First-principles data

Formula	Method	Remark	Zero-point energy correction at the permeation transition state relative to the free gas [eV]
single H2S molecule interacting with a perfect freestanding hexagonal SiO2 bilayer	r2SCAN+rVV10	-	0.103
one Ne atom on free-standing monolayer 1H-WSe2 with two Se vacancies, one in each face and as close as they can be	r2SCAN+rVV10	bonds of the sheet break open; new bonds form within the sheet	0.027
one Ne atom on free-standing graphene with a 21.8° tilt boundary of pentagons and heptagons	r2SCAN+rVV10	-	0.108
one Ar atom on free-standing graphene with a 21.8° tilt boundary of pentagons and heptagons	r2SCAN+rVV10	bonds of the sheet break open	0.055
CO/porous h-BN (one molecule, free-standing monolayer, one six-atom ring removed, one H on each of the 6 pore-edge atoms)	r2SCAN+rVV10	-	0.042
one Kr atom on pristine 2D SiO2 (freestanding hexagonal bilayer)	r2SCAN+rVV10	-	0.024
one CO molecule on free-standing single-layer graphene with one N-substituted nanopore (six C atoms of one ring removed, 6 edge C → N)	r2SCAN+rVV10	-	0.039
one Xe atom on free-standing monolayer h-BN with a triangular nine-atom hole (six B and three N) whose 9 rim atoms each carry one H	r2SCAN+rVV10	-	0.010
single He atom on a freestanding 1H-WS2 monolayer with one S vacancy in the top surface	r2SCAN+rVV10	-	0.119
one Kr atom on free-standing monolayer h-BN with a four-atom hole (one N and its three neighbours) whose 6 rim atoms are replaced by O	r2SCAN+rVV10	-	0.023
one Kr atom on free-standing graphene with a six-atom hole (one ring) whose 6 rim atoms each carry one H	r2SCAN+rVV10	-	0.023
one Xe atom on freestanding O-doped porous graphene (one C₆ ring removed, O substituting for the 6 rim atoms)	r2SCAN+rVV10	-	0.017
one Ar atom on free-standing pristine monolayer h-BN	r2SCAN+rVV10	bonds of the sheet break open	0.040
one He atom on free-standing pristine monolayer InSe	r2SCAN+rVV10	-	0.075
single He atom interacting with a perfect free-standing monolayer of 1H-WSe2	r2SCAN+rVV10	the top may be in a higher spin state	0.097
one He atom on free-standing graphene with a divacancy whose 4 rim atoms are replaced by N	r2SCAN+rVV10	-	0.096
one He atom on free-standing monolayer 1T-HfS2 with one S vacancy in the upper face	r2SCAN+rVV10	-	0.086